Task: estimate the r2SCAN meta-GGA result for DyMg (Pm-3m).
Answer: energy released on N2 uptake 7.75 eV per molecule and gravimetric N2 uptake in the first step 5.0 %